Computed values

Within r²SCAN, a B substitutional on P in zincblende AlP (neutral, 2 unpaired electrons) (remark: rough, as its electronic state depends on the k-points) is found to have a B off-site displacement Δr of 0.03 Å.